First-principles data

Ti$_{4}$As$_{3}$ in I$\bar{4}$3d was studied in PBEsol, Reuss's bound at 300 K, where its B$_{R}$ (300 K, PBEsol) equals 139.1 GPa.
Ca$_{2}$MgF$_{6}$ in P312 was studied in HSE06 hybrid DFT, where its calculated E$_{g}$ (direct) equals 9.12 eV.
BeGa$_{2}$O$_{4}$ in P2$_{1}$/m was studied in HSE06 hybrid DFT, where its calculated electronic band gap equals 4.68 eV.
Within r2SCAN meta-GGA, mercury(I) tungstate in P2/c is found to have a crystal density of 7.93 g/cm³ and a cohesive energy of 4.33 eV atom⁻¹.
Hg$_{2}$AlPSe$_{2}$ in Imm2 was studied in a calculation of effective masses (r2SCAN on HSE06's structure, without spin-orbit coupling), where its effective hole mass m$_{h}$* along the direction of smallest mass equals 0.13 m_e, its effective hole mass m$_{h}$* along the direction of largest mass equals 2.57 m_e, its splitting between the top two valence bands at the VBM equals 0.28 eV, its smallest vertical gap to the next band up among states near the conduction band edge equals 2.20 eV, its smallest energy separation to the next band among states near the valence band maximum equals 0.20 eV and its r2SCAN mean effective mass m* of the heavier carrier type equals 0.31 m_e.
Na$_{2}$SrZrF$_{8}$ in I422 was studied in r2SCAN meta-GGA, where its crystal density equals 3.82 g/cm³ and its cohesive energy equals 5.16 eV atom⁻¹.
Within r2SCAN meta-GGA, Rb$_{2}$Sr$_{2}$W$_{3}$O$_{12}$ in C2 is found to have a net magnetic moment μ of 0.00 μB per atom.
Within r2SCAN meta-GGA, Nd3NbO7 in C2221 (remark: 4f levels left out) is found to have a calculated E$_{g}$ (direct) of 3.59 eV.